First-principles data

formula & system & theory & migration barrier for interstitial F⁻ along the easiest path, by HSE06 [eV] \\
\hline
zircon-type tantalum borate & ion: F, by: interstitial, charge: -1, directions: 1 & a search for hops corrected in HSE06 (with a learned potential, which alone relaxed some or all structures) & 0.30 \\